DFT results

DFT (r2SCAN) gives an O atom (bonded to 1 In, 1 Ga and 1 Zn; to 1 In, 2 Ga and 1 Zn without the defect; 2.38 Å from the defect) at an O vacancy (charge +2; the missing O was bonded to 1 In, 1 Ga and 2 Zn; nearest metals Zn at 1.6 Å, In at 2.3 Å, Zn at 2.3 Å, Ga at 2.7 Å and In at 3.4 Å) in amorphous InGaZnO4 quenched at 270 K/ps (remark: such values missed their lab check; a learned potential made the glass) a ¹⁷O quadrupole coupling C_Q (eQV_zz/h) of 4.93 MHz and a quadrupolar asymmetry parameter ηQ of 0.18.